First-principles data

Formula	Symmetry	Case	Theory	Remark	Result
tetragonal MoWO₆	P4mm, tetragonal	+2% biaxial strain in the (001) plane	PET-OMAD-S (machine-learned potential)	-	energy relative to the unstrained cell 14.00 meV/atom; mean in-plane stress, positive in tension 8.061 GPa
trigonal Rh₃Si₂	P3̄m1, trigonal	+3% biaxial strain in the (10-10) plane, other dimensions held	MACE-MPA-0 (machine-learned potential)	-	energy relative to the unstrained cell 31.96 meV/atom; mean in-plane stress, positive in tension 11.12 GPa
trigonal Te	-	+3% biaxial strain in the (0001) plane	PBE+D3(BJ)	-	energy relative to the unstrained cell 7.058 meV/atom; mean in-plane stress, positive in tension 1.115 GPa
BiTaO4	Cmc21	+0.75% uniaxial strain along [100]	SevenNet-l3i5+D3(BJ) (machine-learned potential)	-	energy relative to the unstrained cell 0.825 meV/atom; uniaxial stress, positive in tension 2.537 GPa
cubic InAgRb₂Br₆	Fm3̄m, cubic	-1.2% biaxial strain in the (001) plane	DFT-PBEsol	-	energy relative to the unstrained cell 1.605 meV/atom; mean in-plane stress, positive in tension -0.690 GPa
tetragonal Ti₂ZrBa₃O₉	P4mm, tetragonal	-1.2% uniaxial strain along [100]	rigid-ion Morse (force field)	doubtful	energy relative to the unstrained cell 1.402 meV/atom; uniaxial stress, positive in tension -2.833 GPa
tetragonal Ti₂SrBaO₆	P4/mmm, tetragonal	+2.4% uniaxial strain along [100], other dimensions held	rigid-ion Morse (force field)	-	energy relative to the unstrained cell 6.608 meV/atom; uniaxial stress, positive in tension 6.899 GPa
trigonal V₃Nb₂HfN₆	P3m1, trigonal	+2% uniaxial strain along [11-20], other dimensions held	SevenNet-0 (machine-learned potential)	-	energy relative to the unstrained cell -8.924 meV/atom; uniaxial stress, positive in tension 2.644 GPa
tetragonal W₄TaGeSi₉	I4mm, tetragonal	-0.5% biaxial strain in the (001) plane	PET-OMAD-S (machine-learned potential)	-	energy relative to the unstrained cell 0.943 meV/atom; mean in-plane stress, positive in tension -2.228 GPa
monoclinic Si₃GeO₈	C2, monoclinic	+3.38% shear strain between [010] and [001]	rigid-ion Morse (force field)	-	energy relative to the unstrained cell 3.111 meV/atom; shear stress 2.034 GPa
rhombohedral Cd₃Cu₂P₁₀	R3m, rhombohedral	+1% uniaxial strain along [1-100], other dimensions held	DFT-PBE	-	energy relative to the unstrained cell 0.878 meV/atom; uniaxial stress, positive in tension 1.398 GPa
tetragonal TiZrBa₂O₆	P4/mmm, tetragonal	+1% uniaxial strain along [001]	DFT-PBE	-	energy relative to the unstrained cell 0.972 meV/atom; uniaxial stress, positive in tension 2.269 GPa
tetragonal VNb₄N₅	I4/mmm, tetragonal	+3% biaxial strain in the (100) plane	MACE-MPA-0 (machine-learned potential)	-	energy relative to the unstrained cell 18.39 meV/atom; mean in-plane stress, positive in tension 9.264 GPa
tetragonal TiZrHf₂O₈	I4̄, tetragonal	-2.4% biaxial strain in the (100) plane	DFT-PBEsol	doubtful	energy relative to the unstrained cell 15.92 meV/atom
trigonal CuPtCo	P3m1, trigonal	+4.5% biaxial strain in the (0001) plane, other dimensions held	PET-OMat-S (machine-learned potential)	-	energy relative to the unstrained cell 65.51 meV/atom; mean in-plane stress, positive in tension 15.63 GPa
monoclinic ZrO₂	-	+2% uniaxial strain along [010], other dimensions held	DFT-PBEsol	doubtful	energy relative to the unstrained cell 5.192 meV/atom